Computed values

Crystal & Space group & Case & Theory & Result \\
\hline
tetragonal Rh$_{2}$NiPtGe$_{2}$ & P-4m2, #115 & - & r2SCAN & density of states within about 0.4 eV of the Fermi energy 0.416 states/eV per atom; excess enthalpy over a mechanical mixture of F-43m RhPtGe and F-43m RhNiGe 13.07 meV per atom \\
hexagonal Nb$_{2}$ZnAl$_{3}$(10-10) surface & P6$_{3}$/mmc, #194 & 4.4-Å-thick slab & HSE06 & WF 4.37 eV \\